DFT-HSE06 predicts that an yttrium substitutional on hafnium (YHf) in hafnia (HfO<sub>2</sub>) (#29) (charge 0, spin 1/2, about C1 symmetry, nucleus: Hf with 7 O at 2.02 to 2.22 Å, 2.2 Å from the atom with the most spin) (remark: a lower, rearranged state exists; the defect's images may have set the spin's place; the electron may be partly the host's own) has a net spin on the atom (in its Voronoi cell) of -0.019 electrons, a net s spin on the atom (in its PAW sphere) of -0.001 electrons, a net p spin on the atom (in its PAW sphere) of -0.001 electrons and a net d spin on the atom (in its PAW sphere) of -0.018 electrons. r²SCAN on HSE06 geometries predicts that a gold–manganese defect pair (Au<sub>Si</sub>–Mn<sub>i</sub>) in diamond cubic silicon (charge 0, spin 2, about Cs symmetry, nucleus: Si with 3 Si at 2.33 to 2.38 Å, 1 Au at 2.47 Å and 1 Mn at 2.73 Å, 2.73 Å from the atom with the most spin, mean of 2 alike) (remark: sensitive to the k-mesh) has a net spin on the atom (in its Voronoi cell) of -0.089 electrons. r²SCAN on HSE06 geometries predicts that a gallium substitutional on phosphorus (GaP) in zinc blende indium phosphide (charge +3, spin 1/2, about Cs symmetry, nucleus: In with 4 P at 2.53 to 2.63 Å, 3.66 Å from the atom with the most spin, mean of 2 alike) (remark: this charge is never the stable one) has a net spin on the atom (in its Voronoi cell) of 0.003 electrons. PBEsol on HSE06 geometries gives an aluminum–zirconium defect pair (AlSi–ZrSi) in low quartz (silica) (charge 0, spin 1/2, about C1 symmetry, nucleus: Si with 4 O at 1.60 to 1.62 Å, 5.45 Å from the atom with the most spin) (remark: HSE06, which gave the structure, may spread the hole too far) a net spin on the atom (in its Voronoi cell) of 0.000 electrons. r²SCAN on HSE06 geometries predicts that a rhodium substitutional on silicon (RhSi) in beta-silicon carbide (3C polytype, charge -1, spin 1, about Cs symmetry, nucleus: C with 4 Si at 1.88 to 1.90 Å, 4.76 Å from the atom with the most spin, mean of 4 alike, the higher in isotropic coupling's size of 2 such) (remark: the ground state is unsure) has a net spin on the atom (in its Voronoi cell) of 0.009 electrons. DFT-HSE06 predicts that a hafnium–titanium defect pair (HfAl–TiAl) in w-aluminum nitride (charge -1, spin 3/2, about C1 symmetry, nucleus: Ti with 4 N at 2.07 to 2.18 Å, part of the defect and with the most spin) (remark: the ground state is unsure) has a net spin on the atom (in its Voronoi cell) of 1.672 electrons, a net s spin on the atom (in its PAW sphere) of 0.022 electrons, a net p spin on the atom (in its PAW sphere) of 0.043 electrons and a net d spin on the atom (in its PAW sphere) of 1.375 electrons. r²SCAN on HSE06 geometries gives a hafnium–hydrogen defect pair (Hf<sub>Al</sub>–H<sub>i</sub>) in α-aluminum oxide (#167) (charge -1, spin 1/2, about C1 symmetry, nucleus: O with 3 Al at 1.81 to 1.91 Å and 1 Hf at 2.09 Å, 2.09 Å from the atom with the most spin) a net spin on the atom (in its Voronoi cell) of 0.059 electrons. DD-PBE0 on HSE06 geometries gives an aluminum–aluminum defect pair (AlY–AlY) in bixbyite yttria (charge +1, spin 1/2, on the Y site with 6 O at a mean 2.28 Å and the Y site with 6 O at a mean 2.28 Å, about C1 symmetry, nucleus: Y with 6 O at 2.21 to 2.50 Å, 2.5 Å from the atom with the most spin, mean of 2 alike) (remark: a lower, rearranged state exists) a net spin on the atom (in its Voronoi cell) of -0.005 electrons. r²SCAN on HSE06 geometries predicts that a palladium substitutional on gallium (PdGa) in monoclinic gallium(III) oxide (charge 0, spin 1/2, on the Ga site with 6 O at a mean 2.00 Å, about C1 symmetry, nucleus: Pd with 6 O at 2.00 to 2.23 Å, part of the defect and with the most spin) has a net spin on the atom (in its Voronoi cell) of 0.621 electrons. DD-PBE0 on HSE06 geometries gives a cobalt substitutional on magnesium (CoMg) in magnesium oxide (MgO) (#225) (charge +2, spin 1/2, about D3d symmetry, nucleus: Mg with 6 O at 2.07 to 2.13 Å, 2.99 Å from the atom with the most spin, mean of 12 alike) a net spin on the atom (in its Voronoi cell) of 0.001 electrons. r²SCAN on HSE06 geometries gives Al on Zr's site next to F on O's site in HfZrO4 (Pc) (polar orthorhombic phase, Hf and Zr in alternate (001) planes, charge -1, spin 1/2, on the O site with 1 Hf and 2 Zr at a mean 2.11 Å, about C1 symmetry, nucleus: F with 1 Al at 1.93 Å, 1 Hf at 2.42 Å and 1 Zr at 2.47 Å, part of the defect, 2.47 Å from the atom with the most spin) a net spin on the atom (in its Voronoi cell) of 0.050 electrons. DD-PBE0 on HSE06 geometries gives Cl on O's site next to La on Zr's site in monoclinic ZrO2 (P21/c) (charge -1, spin 1/2, on the O site with 3 Zr at a mean 2.09 Å, about C1 symmetry, nucleus: Zr with 7 O at 2.06 to 2.30 Å, 3.09 Å from the atom with the most spin) a net spin on the atom (in its Voronoi cell) of 0.181 electrons.